Task: estimate the G0W0@ωB97X-D3(BJ)//ωB97X-D3(BJ) result for gaseous In(SiH3)3 (name: tris(silyl)indium) (remark: not checked against measurements).
Answer: negative of the energy of occupied level 2 relative to vacuum, counted from the highest, degenerate levels grouped 12.4 eV, negative of the energy of occupied level 3 relative to vacuum, counted from the highest, degenerate levels grouped 13.1 eV, negative of the energy of occupied level 4 relative to vacuum, counted from the highest, degenerate levels grouped 17.5 eV, negative of the energy of occupied level 5 relative to vacuum, counted from the highest, degenerate levels grouped 17.9 eV and negative of the energy of occupied level 6 relative to vacuum, counted from the highest, degenerate levels grouped 24.4 eV

Q: What does G0W0@ωB97X-D3(BJ)//ωB97X-D3(BJ) give for gaseous MgCp2(NH3) (name: amminebis(cyclopentadienyl)magnesium) (remark: not checked against measurements)?
A: The negative of the energy of occupied level 2 relative to vacuum, counted from the highest, degenerate levels grouped is 7.7 eV, the negative of the energy of occupied level 3 relative to vacuum, counted from the highest, degenerate levels grouped is 8.3 eV, the negative of the energy of occupied level 4 relative to vacuum, counted from the highest, degenerate levels grouped is 8.5 eV, the negative of the energy of occupied level 5 relative to vacuum, counted from the highest, degenerate levels grouped is 12.5 eV, the negative of the energy of occupied level 6 relative to vacuum, counted from the highest, degenerate levels grouped is 12.5 eV and the negative of the energy of occupied level 7 relative to vacuum, counted from the highest, degenerate levels grouped is 12.6 eV.

Q: What does G0W0@ωB97X-D3(BJ)//ωB97X-D3(BJ) give for gaseous InH2(OiPr) (name: dihydrido(isopropoxo)indium) (remark: not checked against measurements)?
A: The negative of the energy of occupied level 2 relative to vacuum, counted from the highest, degenerate levels grouped is 9.9 eV, the negative of the energy of occupied level 3 relative to vacuum, counted from the highest, degenerate levels grouped is 11.1 eV, the negative of the energy of occupied level 4 relative to vacuum, counted from the highest, degenerate levels grouped is 12.4 eV, the negative of the energy of occupied level 5 relative to vacuum, counted from the highest, degenerate levels grouped is 12.5 eV, the negative of the energy of occupied level 6 relative to vacuum, counted from the highest, degenerate levels grouped is 12.8 eV and the negative of the energy of occupied level 7 relative to vacuum, counted from the highest, degenerate levels grouped is 13.6 eV.

Q: What does G0W0@ωB97X-D3(BJ)//ωB97X-D3(BJ) give for gaseous SnMe3(vinyl) (name: trimethyl(vinyl)tin) (remark: not checked against measurements)?
A: The negative of the energy of occupied level 2 relative to vacuum, counted from the highest, degenerate levels grouped is 10.1 eV, the negative of the energy of occupied level 3 relative to vacuum, counted from the highest, degenerate levels grouped is 10.6 eV, the negative of the energy of occupied level 4 relative to vacuum, counted from the highest, degenerate levels grouped is 13.6 eV, the negative of the energy of occupied level 5 relative to vacuum, counted from the highest, degenerate levels grouped is 14.0 eV, the negative of the energy of occupied level 6 relative to vacuum, counted from the highest, degenerate levels grouped is 14.3 eV and the negative of the energy of occupied level 7 relative to vacuum, counted from the highest, degenerate levels grouped is 14.8 eV.